Calculated properties

GGA-PBEsol run on MnAgO2 (P6_3/mmc) finished: DOS near E_F (about ±0.4 eV) = 0.484 states/eV per atom, spin polarisation of the electronic states near the Fermi level = -52.91 %, largest single-site spin moment (m_max) = 2.058 μ_B
r²SCAN run on MoTiSiGe (P-6m2), 2/2 superlattice finished: DOS near E_F (about ±0.4 eV) = 0.541 states/eV per atom
GGA-PBE run on HgCdO2 (P4/nmm), 2/2 superlattice (remark: doubtful) finished: DOS near E_F (about ±0.4 eV) = 0.117 states/eV per atom
TPSS run on MoNbSe2S2 (P3m1), 4/4 superlattice (remark: doubtful) finished: DOS near E_F (about ±0.4 eV) = 0.395 states/eV per atom
GGA-PBE run on LaPd2Sb2 (P4/nmm) finished: DOS near E_F (about ±0.4 eV) = 0.422 states/eV per atom
GGA-PBEsol run on CoMnLa2SiGe (Pm), 2/2 superlattice (remark: doubtful: the average over energy may be far from the value at the Fermi level itself, and can even change the other way) finished: DOS near E_F (about ±0.4 eV) = 0.867 states/eV per atom, spin polarisation of the electronic states near the Fermi level = -20.57 %
rev-vdW-DF2 run on PdBrCl (P3m1), 3/3 superlattice (remark: doubtful) finished: DOS near E_F (about ±0.4 eV) = 1.423 states/eV per atom
GGA-PBEsol run on PtSnSSeTe2 (P3m1), 1/1 superlattice finished: DOS near E_F (about ±0.4 eV) = 0.400 states/eV per atom
DFT-LDA run on NiSi2 (Fm-3m) finished: DOS near E_F (about ±0.4 eV) = 0.287 states/eV per atom
GGA-PBEsol run on SnTaBa2O6 (P4/mmm) finished: DOS near E_F (about ±0.4 eV) = 0.174 states/eV per atom
GGA-PBE run on Ta2CN (P-6m2), 3 + 3 superlattice finished: DOS near E_F (about ±0.4 eV) = 0.483 states/eV per atom
GGA-PBE run on PtAg (Pmmn), 4/4 superlattice finished: DOS near E_F (about ±0.4 eV) = 0.764 states/eV per atom
r²SCAN run on Nb2TiHfC2N2 (P3m1), 1/1 superlattice finished: DOS near E_F (about ±0.4 eV) = 0.233 states/eV per atom
GGA-PBE run on Mo2NbTaAs4 (P-1), 2/2 superlattice finished: DOS near E_F (about ±0.4 eV) = 0.561 states/eV per atom
GGA-PBE run on PdNiSi2 (P2_1/m) finished: DOS near E_F (about ±0.4 eV) = 0.319 states/eV per atom
SCAN run on ZrClF (P63/mmc) finished: DOS near E_F (about ±0.4 eV) = 0.804 states/eV per atom
r²SCAN run on NbTaZrHfSe8 (P2/m), 1/1 superlattice finished: DOS near E_F (about ±0.4 eV) = 0.412 states/eV per atom
GGA-PBE run on NbTaSb4 (P2/m), 1/1 superlattice finished: DOS near E_F (about ±0.4 eV) = 0.225 states/eV per atom
r²SCAN run on TiTa2CN2 (Pm) finished: DOS near E_F (about ±0.4 eV) = 0.377 states/eV per atom
DFT-LDA run on Ta6BSi2 (P-62m) finished: DOS near E_F (about ±0.4 eV) = 0.848 states/eV per atom
GGA-PBEsol run on Fe2Pd (I4/mmm) finished: DOS near E_F (about ±0.4 eV) = 0.897 states/eV per atom, spin polarisation of the electronic states near the Fermi level = -61.90 %, largest single-site spin moment (m_max) = 2.859 μ_B
r²SCAN run on MoCrN2 (P-3m1) (remark: doubtful) finished: DOS near E_F (about ±0.4 eV) = 0.649 states/eV per atom
LAK run on Mo4WTa (Cmmm), 1/1 superlattice finished: DOS near E_F (about ±0.4 eV) = 0.471 states/eV per atom
DFT-LDA run on ZnBiHf (P4/mmm), 1/1 superlattice finished: DOS near E_F (about ±0.4 eV) = 0.628 states/eV per atom